According to HSE06, PbSnTe<sub>2</sub> (space group P4/mmm, #123) has a crystal density of 7.227 g/cm3, a mean nearest-neighbour (NN) spacing of 3.220 angstrom, a Pb–neighbour distance averaged over the 6 closest atoms of 3.220 angstrom and a Sn–neighbour distance averaged over the 6 closest atoms of 3.220 angstrom.

According to PET-OMat-S (machine-learned potential), SnGe<sub>2</sub>SiS<sub>8</sub> (space group P-4, #81) has a C<sub>44</sub> of 23.33 GPa, a VRH Poisson's ratio of 0.181, a longitudinal sound speed in the polycrystalline material of 3.537 km s⁻¹, a v<sub>t</sub> (polycrystal) of 2.207 km s⁻¹ and an elastic Debye temperature θ<sub>D</sub> of 243.8 K.